Computed values

crystal & symmetry & method & bulk modulus K [GPa] \\
\hline
InGa$_5$AsSb$_5$ & P3m1 & SevenNet-l3i5 (machine-learned potential) & 29 \\
HfV3Al2C2 & P3m1 & PET-OMAD-S (machine-learned potential) & 156 \\
ZrTiSi2Se2 & P4mm & SOGGA & 126 \\
CeLi$_2$Zn$_3$ & P6/mmm & MACE-MPA-0 (machine-learned potential) & 52 \\
GdCoPb$_5$ & P4/mmm & PET-OMat-S (machine-learned potential) & 48 \\
TaIr$_2$Co & Ama2 & r²SCAN & 321 \\
Ru$_2$ZnGa & I4/mmm & PBEsol & 189 \\
NiCoAl$_4$ & P3m1 & PET-OMat-S (machine-learned potential) & 114 \\
CuCd2AlTe4 & I-42m & HSE06 & 44 \\
MoCr$_4$Al & F$\bar{4}$3m & PET-OMat-S (machine-learned potential) & 224 \\
ZrAgPb & I4/mmm & MACE-MPA-0 (machine-learned potential) & 94 \\
Ag$_2$Cu$_2$TiS$_4$ & I$\bar{4}$2m & PBEsol & 74 \\